Computed values

Within r2SCAN meta-GGA, H at the Σ3 (111)[1-10] symmetric tilt grain boundary in bcc Ta (one solute atom per 0.76 nm²) (remark: not checked against measurements; the host has moments that may be an artifact) is found to have a FS segregation energy with the solute in its most stable site on either fracture surface, interstitial site in bulk Ta as zero (negative = bound) of -0.49 eV.